Computed values

Na₄AsBr in I4/mmm, (001) biaxial strain, ε = -2%; PET-OMAD-S (machine-learned potential); volume: 27 Å³/atom
SnSiGe₂ in P3m1, ordered, space group P3m1, 33% unlike pairs; PBEsol; volume: 25 Å³/atom